According to PBE, Mg4Sn2SiGeN8 (P1) has a hole effective mass (harmonic mean over directions) of 0.749 mₑ.
According to LDA, a sheet of ordered InTe₀.₅S₀.₅ (remark: doubtful) has an EA of 4.42 eV.
According to PBE, ordered W₀.₅Mo₀.₅Si₂ (100) (C2/m) (7.8 Å slab) (remark: doubtful: it includes the strain energy of another functional's geometry) has a surface energy per unit area of 2.50 J/m².
According to PBE, a sheet of ordered W₀.₅Mo₀.₅S₂ (Cm) (1L) has an EA of 4.03 eV.
At the HSEsol level, a neutral Sb vacancy in AlSb (F-43m) (32-atom cell) (remark: doubtful) shows a net μ_spin per cell of 0.500 Bohr magnetons and a largest local spin magnetic moment μ_spin of 0.024 Bohr magnetons.
According to LDA, a neutral O vacancy (site 6 of 6) in Ba2SrTi3O9 (P4mm) (30-atom cell, from the pure elements) has a ΔEf of 5.49 eV.
At the PBE+D3(BJ) level, a sheet of germanium phosphide (GeP) (C2/m) (2-layer) (remark: doubtful: the k-mesh, or the interpolation on it, may be too coarse) shows a nearest-neighbor distance averaged over all atoms of 2.360 Å, a separation of the outermost nuclei along the surface normal of 10.63 Å and an average layer-to-layer distance of 5.715 Å.
According to r2SCAN+rVV10, the (11-20) surface of wurtzite CdO (P63mc) (5.5 Å film) has an ionization potential (IP) of 5.90 eV.
At the r²SCAN level, Li₂AuGa (110) (F-43m) (4.4 Å slab) shows a nearest-neighbor distance averaged over all atoms of 2.556 Å, a separation of the film's two opposite outermost atomic planes of 2.994 Å and a shortest interatomic distance of 2.497 Å.
At the r²SCAN level, a neutral aluminum vacancy defect (VAl) in TiNbRu₄Al₂ (R-3m) (simulation box of 32 atoms) (remark: doubtful) shows an electronic DOS in a window of about ±0.4 eV centered on the Fermi energy of 0.632 states/eV per atom.
At the PBE level, a sheet of W₃Te₂Se₄ shows an EA of 3.50 eV.
At the PBEsol level, a (111) film of copper (Cu) (ca. 10 Å thick) shows an E_vac − EF of 4.94 eV.
At the r²SCAN level, a neutral barium vacancy defect (VBa) in NaCl-type barium monoxide (simulation box of 32 atoms) shows an average outward displacement of the defect's nearest neighbors of 0.265 Å and a maximum host-atom displacement of 0.265 Å.
At the r2SCAN+SOC level, LaAgAl₃ (100) (I4mm) (10.9 Å slab) shows an E_vac − EF of 3.98 eV.
According to HSE06, Ti₂VS₄Se₂ (P3m1) has a largest local spin magnetic moment μ_spin of 1.114 Bohr magnetons.
According to PBEsol, GeBi₂Se₂Te₂ (10-11) (R-3m) (10.7 Å slab) has a surface energy per unit area of 0.28 J/m².
According to PBE, the (001) surface of C54 TiSi2 (Fddd) (4.2 Å film) has an E_vac − EF of 3.99 eV. When TiSi2 (Fddd) is measured, the work function is 4.1 eV.
According to r²SCAN, Sr₂ZrTiO₆ (I4/m) has a unit-cell parameter a of 5.642 Å and a lattice parameter c of 8.104 Å.
According to r²SCAN, a sheet of TiSnSe₄ (P2/m) (2-layer) has an E_vac − EF of 5.98 eV.
According to PBEsol, Ti3CoNi2GeSi2 (Pm) has a crystal density of 6.406 g/cm^3, a nearest-neighbor distance averaged over all atoms of 2.398 Å, a unit-cell parameter a of 6.034 Å, a b of 3.645 Å, a lattice parameter c of 6.087 Å and a lattice angle β of the conventional cell of 119.7 deg.
According to PBEsol, the (100) surface of TaNbP2 (Imm2) (8.3 Å film) has a nearest-neighbor distance averaged over all atoms of 2.461 Å, a separation of the film's two opposite outermost atomic planes of 6.630 Å and a shortest interatomic distance of 2.378 Å.
According to HSE06@PBE, NaBiSe₂ (001) (Fd-3m) (12.1 Å slab) has a calculated minimum vertical band gap of 2.322 eV.
At the PBE level, In₂AlPAs₂ (11-20) (P3m1) (4.2 Å slab) shows a nearest-neighbor distance averaged over all atoms of 2.479 Å, a separation of the film's two opposite outermost atomic planes of 2.845 Å and a shortest interatomic distance of 2.423 Å.
According to BLYP, a (10-10) film of molybdenum phosphide (MoP) (ca. 14 Å thick) has a calculated energy gap of 0.00 eV.
According to PBEsol, W₂Mo (001) (Fmmm) (13.5 Å slab) has a calculated energy gap of 0.00 eV.
According to PBEsol, Hg substituting for In (4-fold site) in Ca2In2O5 (Ima2) (1 in 8) (remark: doubtful: the moment doesn't fit the electron count, so bands are partly filled on this k-mesh) has a net μ_spin per cell of 0.555 Bohr magnetons and a largest local spin magnetic moment μ_spin of 0.062 Bohr magnetons.
At the PBEsol level, ZrWC₂ (11-20) (P-6m2) (9.3 Å slab) shows a surface energy per unit area of 3.59 J/m².
At the LAK level, ordered Sn₀.₂₅Ge₀.₇₅ (P3m1) shows an electronic DOS in a window of about ±0.4 eV centered on the Fermi energy of 0.057 states/eV per atom.
According to SevenNet-0 (machine-learned potential), MnCoNi2 (Pmmm) (remark: not the ground state) has a mean atomic volume of 11.1 Å^3/atom.
At the LDA level, AuPdZn₂ (110) (Fm-3m) (4.4 Å slab) shows an E_vac − EF of 4.63 eV.
According to PBE, LaNiPt₄ (Cmmm) has an average nearest-neighbor distance around Pt (CN = 6) of 2.683 Å.
According to WC, MgZn₂O₃ (100) (Cmc2₁) (4.9 Å slab) has an ionization potential (IP) of 6.32 eV.